compound & symmetry & case & method & remark & result \\
\hline
Ag2Al2TeSe3 & Fmm2, no. 42 & - & HSE06 hybrid DFT & - & computed band gap 1.5 eV \\
Ti4SiC2 & Cmcm, no. 63 & - & vdW-DF3-opt2 & doubtful: it includes the strain energy of another functional's geometry & formation energy -0.9 eV per atom \\
MnAu5Cu2 & Pbam, no. 55 & neutral manganese monovacancy, 32-atom cell, μi = μi(pure element) & r2SCAN meta-GGA & - & formation energy 1.2 eV \\
Ta3W2 & I4/mmm, no. 139 & - & OFR2 & - & density of states within about 0.4 eV of the Fermi level 0.928 states/eV per atom \\
Cu4Sb4SeS3Te4 & Pm & - & rev-vdW-DF2 & - & energy of mixing from CuSbSeTe and CuSbSTe in the R-3m structure 0.351 meV/atom \\
Hf4ZrS8Te2 & C2/m, no. 12 & nanosheet, number of layers: 2 & BEEF-vdW & - & ionization energy 5.3 eV \\
In5Ga2P7 & R3m & Al substituting for Ga (site 2 of 2), 1 in 6 & AK13 & - & computed widest gap near the Fermi level 1.525 eV; computed gap between filled and empty levels 1.525 eV \\
B2 YAg & - & neutral yttrium monovacancy, 32-site supercell & DFT (PBEsol) & - & density of states within about 0.4 eV of the Fermi level 0.786 states/eV per atom \\
germanium disulphide & Fdd2, no. 43 & rhodium incorporated on the germanium sublattice (site 2 of 2), site fraction 1/12 & HSE06 hybrid DFT & - & computed gap between filled and empty levels 1.199 eV; net spin moment of the cell 1 μB; largest spin moment on one atom 0.392 μB \\
WMo3Cu2Al10 & Cmmm & Ta substituting for Mo (next to 12 Al), 1 in 6 & DFT (PBEsol) & - & density of states within about 0.4 eV of the Fermi level 0.224 states/eV per atom \\
HfNbIn & I4mm & (110) surface, 22.6 Å film & HSE06 hybrid DFT & - & density of states within about 0.2 eV of the Fermi level 0.877 states/eV per atom \\
CrPt5 & - & thin film exposing the (010) face, t ≈ 12 Å, outermost Pt atoms replaced with Ni & HSE06 hybrid DFT & - & magnetic moment 0.9 μB per atom \\